{"compound": "HfTaB2", "space_group": "P4/mmm", "system": "(110) surface, 7.0 Å film", "method": "PBEsol", "E_surf [J/m²]": 2.51}
{"compound": "InGaPSb(11-20) slab", "space_group": "R3m, #160", "system": "8.4 Å thin film", "method": "PBE+D3(BJ)", "remark": "doubtful: it includes the strain energy of another functional's geometry", "E_surf [J/m²]": 0.42}
{"compound": "HfMoP(10-10) slab", "space_group": "P-62m, #189", "system": "5.9 Å thin film", "method": "PBEsol", "E_surf [J/m²]": 2.51}
{"compound": "ordered In0.2Ga0.8Sb(11-20) slab", "space_group": "R3m, #160", "system": "4.4 Å thin film", "method": "PBE", "remark": "doubtful: it includes the strain energy of another functional's geometry", "E_surf [J/m²]": 0.31}